DFT results

Task: estimate the DFT (r2SCAN) result for the NaBC (11-20) surface (space group P63/mmc) (thickness t = 8.4 Å).
Answer: calculated minimum direct band gap 1.490 eV

Q: What does PBE0 give for Pb_In in IGZO (InGaZnO4) (space group R3m) (sublattice concentration 1/4) (remark: doubtful: the k-mesh, or the interpolation on it, may be too coarse)?
A: The net spin magnetization integrated over the cell is 0.500 Bohr magnetons and the largest atomic spin magnetic moment is 0.153 Bohr magnetons.

Task: estimate the DFT (PBEsol) result for FrRbCu2Te2 (space group Cm) (remark: without LO-TO splitting).
Answer: highest Γ-point phonon frequency 226 cm^-1

Q: What does PET-OMat-S (machine-learned potential) give for PdZnIn4 (space group P4/mmm)?
A: The arithmetic mean of the Voigt and Reuss shear moduli is 19.17 GPa, the VRH-averaged elastic modulus E is 50.54 GPa, the C11 is 73.42 GPa, the C12 is 35.75 GPa, the C13 is 33.80 GPa and the C33 is 64.51 GPa.

Task: estimate the rev-vdW-DF2 result for SrIrRhO6 (space group P312) (remark: doubtful: it includes the strain energy of another functional's geometry).
Answer: E_form -1.41 eV atom⁻¹

Task: estimate the HISS result for the ZrCuGa (100) surface (space group Pnma) (thickness t = 6.5 Å) (remark: doubtful: it includes the strain energy of another functional's geometry).
Answer: surface energy σ 2.23 J/m2

Task: estimate the hybrid DFT (HSE06) result for Ca_i^× in CaNiCu4 (space group P-6m2) (periodic cell with 36 atoms).
Answer: mean density of states in a window of roughly ±0.4 eV centred on E_F 0.284 states/eV per atom

Task: estimate the HSE12 result for the CoSn4 (110) surface (space group I41/acd) (thickness t = 4.3 Å).
Answer: workfunction 4.48 eV

Q: What does hybrid DFT (HSE06) give for the (100) surface of BaLaFeO4 (space group I4mm) (3.8 Å film) (remark: doubtful: it includes the strain energy of another functional's geometry)?
A: The surface energy σ is 0.64 J/m2.

Task: estimate the DFT (PBEsol) result for ZrTaW2C4 (space group P21/m).
Answer: mean density of states in a window of roughly ±0.4 eV centred on E_F 0.294 states/eV per atom, arithmetic mean of the Voigt and Reuss shear moduli 195.8 GPa, VRH-averaged elastic modulus E 489.0 GPa, Hill-averaged Poisson ratio 0.249, polycrystalline longitudinal elastic wave velocity v_l 6.705 km s⁻¹ and transverse elastic wave velocity in the polycrystal 3.877 km s⁻¹

Task: estimate the HISS result for CdSiN2 (space group Pna21).
Answer: calculated minimum direct band gap 4.136 eV

Task: estimate the MACE-MPA-0 (machine-learned potential) result for Au_Pd in Rh2PdAl3 (space group P4/mmm) (sublattice concentration 1/4).
Answer: substitution energy E_sub 1.22 eV